Simulation summary

A surface Ta atom (bonded to 10 Ta, and to Cl of the adsorbate; 0.1 Å above the adsorbate-free surface's top heavy atom; one of 6 alike) beside reacted SiCl4 (split into ClSi (on Ta) and 3 × Cl (on Ta)) on Ta(110) (clean surface) (coverage 0.81 per nm²) was studied in PBEsol ΔSCF on r2SCAN+rVV10 geometries (remark: its lab check passed, but had no case like this; other products may be lower), where its E$_B$(Ta 4f7/2) (E$_F$ = 0, calibrated to one experimental line) equals 22.00 eV and its Ta 4f7/2 CLS relative to the substrate component equals 0.44 eV.

Within r2SCAN+rVV10 with HSE06 band edges, a substitutional Br impurity at the S site in 1T-HfS$_2$ (with the pure elements as reservoirs) (remark: not checked against measurements) is found to have a formation energy with the Fermi level at midgap of -0.17 eV and a stable charge state q at midgap E$_F$ of 1 e.

The etch step (*Ge)(*GeH)(*Si)SiH → the surface without it + SiH2(g) (SiH2 leaving, with its neighbour's H) on Si0.5Ge0.5(100)-(2×1), with one H on each dimer atom (at the Si that starts bonded to H at 1.49, Si at 2.36, Ge at 2.40 and Ge at 2.45 Å, whose 2.40 Å bond breaks, whose 2.36 Å bond breaks, whose 2.45 Å bond breaks, 1.22 nm² cell) was studied in r2SCAN+rVV10 (remark: one random arrangement of the alloy; the saddle covers only part of the step), where its Si-H distance at the transition state (a bond that the reaction forms) equals 2.00 Å, its germanium–hydrogen separation in the transition state for the bond that breaks equals 1.59 Å, its Si-Ge bond length at the saddle point, shorter of two broken bonds equals 2.39 Å, its transition-state Si-Ge bond length, longer of the two bonds broken equals 2.89 Å, its TS bond distance of the Si–Si bond cleaved in the reaction equals 2.36 Å and its lower bound on the magnitude of the TS imaginary frequency equals 578 cm⁻¹.

Interstitial Ag in zinc-blende CdTe (space group F-43m) was studied in DD-RSH-CAM, where its shortest Ag–Te bond length, q = +1 equals 2.87 Å.

the reaction CuH* + H* → Cu* + H2* on Al/Cu-terminated η2-CuAl(001) (axes b < c < a) was studied in rev-vdW-DF2 (remark: the saddle is only one stage's, and another may be higher; DFT didn't follow the whole path), where its Cu–H distance in the transition state, breaking bond equals 1.60 Å, its H–H separation in the transition state for the incipient bond equals 1.01 Å, its magnitude of the TS imaginary frequency with the slab atoms held fixed equals 656 cm⁻¹, its transition-state net Bader charge of the adsorbate equals -0.90 e and its change in forward activation energy on including zero-point energy equals -0.05 eV.

Within optB86b-vdW on r2SCAN geometries, Ca migration by the vacancy mechanism in RuSi (space group Pm-3m) (on Si's site, paired with a vacancy of Si) (remark: not checked against measurements; may not be converged with the cell's size) is found to have an impurity–vacancy binding energy (positive if attractive) of -0.13 eV.

Within HSE06 on r2SCAN geometries, an In atom (bonded to 6 O; 3.54 Å from the defect) at an O vacancy with one H 3.6 Å away (charge -1; as H on metal; the missing O was bonded to 2 In and 2 Zn; the metals nearest to the vacant site are In at 1.8 Å, In at 2.1 Å, Zn at 2.3 Å, Zn at 2.4 Å and In at 3.5 Å) in amorphous In-Ga-Zn oxide (In:Ga:Zn = 1:1:4) (remark: such values missed their lab check, which had only other elements; a learned potential made the glass; it may ionize in a larger cell; metals trap two of the electrons, and in HSE06 such forms are almost never as stable as charge +1; the sign means little, as η is near 1) is found to have an indium-115 quadrupolar coupling C_Q of -204 MHz.

A C atom (in a molecule with no bond to the surface; bonded to 2 H and 2 C; one of 2 alike) of intact adsorbed BuNH2 on α-cristobalite SiO2(101) with 2.4 OSiMe3 and 2.4 OH per nm² (coverage 0.61 per nm²) was studied in PBEsol ΔSCF on r2SCAN+rVV10 geometries (remark: not checked against measurements; one of several forms of this termination), where its core-level C 1s binding-energy shift (relative to C bonded to 2 H and 2 C in gaseous BuNH2, a mean over 2 such atoms) equals -0.86 eV.

A Ga atom (bonded to 4 O; 3.78 Å from the defect) at interstitial H (charge +1; as a hydroxyl; nearest metals Ga at 2.4 Å, Ga at 2.4 Å, Zn at 2.5 Å, Zn at 2.6 Å and Zn at 2.9 Å) in Ga-Zn-O in the amorphous phase (Ga:Zn at. ratio 1:1) was studied in DFT-r2SCAN (remark: such values missed their lab check; a learned potential made the glass), where its ⁷¹Ga NMR quadrupolar coupling parameter C_Q equals 11.8 MHz and its electric-field-gradient (EFG) asymmetry η equals 0.43.

Within r2SCAN on r2SCAN+rVV10 geometries, an O atom (bonded to C; accepting an H bond from O) of intact adsorbed CoCp(CO)2 on hydroxylated m-ZrO$_2$($\bar{1}$11) at a bridging OH coverage of 4.5 nm⁻² (coverage 0.75 per nm²) is found to have an O Bader charge (ground state) of -1.18 e, a net Bader charge of the core-ionized oxygen atom, core-hole charge included of -0.71 e and an adsorbate Bader electron gain in the core-hole state (overstates charge transfer) of 0.10.

Within r2SCAN on HSE06 geometries, a substitutional La impurity at the Zr site adjacent to a substitutional N impurity at the O site in Hf1 O4 Zr1 (space group Pc) (polar orthorhombic phase, Hf and Zr in alternate (001) planes, charge +1, spin 1/2, on the O site with 2 Hf and 2 Zr at a mean 2.19 Å, about C1 symmetry, nucleus: Zr with 6 O at 1.97 to 2.25 Å and 1 N at 2.17 Å, 2.17 Å from the atom with the most spin) is found to have an atomic spin population (Voronoi partitioning) of -0.008 electrons.

an interstitial S atom beneath the Nb(110) surface (1.6 S atoms/nm², most stable site 2.15 to 4.3 Å deep) was studied in r2SCAN+rVV10 on rescaled rev-vdW-DF2 geometries (remark: the same calculation in rev-vdW-DF2 missed its lab check on pure metals), where its absorption energy (S referenced to gas-phase H$_2$S − H$_2$, negative = exothermic) equals -0.82 eV and its energy with respect to surface-adsorbed S equals 2.73 eV.